DFT results

Zr3TiNi4In2Sb2 in C2 | r2SCAN+rVV10 | calculated bandgap: 0.56 eV
Hf2PtSe4Te2 in Cm, sheet, 2 layers | HISS | calculated bandgap: 0.96 eV
PbSiGe2 in Amm2 | WC | calculated bandgap: 0.00 eV
MgZnS2 in Pnma | HISS | calculated bandgap: 4.25 eV
SrAgZn2In in Imm2, (100) facet, 4.3 Å film | HSE | calculated bandgap: 0.00 eV
Fe5PtPd3Ni in P4mm, (110) facet, 7.5 Å film | HSE03 | calculated bandgap: 0.00 eV
Mo3Ga3B in Imm2 | HSE12s | calculated bandgap: 0.00 eV
V3Mo8 in C2/m, (100) facet, 4.7 Å film | DFT-LDA | calculated bandgap: 0.00 eV
Y2ScInN4 in Pmm2 | HSEsol | calculated bandgap: 1.50 eV
Mg2PdSn2 in I41/amd, (001) facet, 14.7 Å film | HSE | calculated bandgap: 0.00 eV
In8Se7S in R3m | rev-vdW-DF2 | calculated bandgap: 0.20 eV
Li2IrBr6 in R-3 | optPBE-vdW | calculated bandgap: 0.00 eV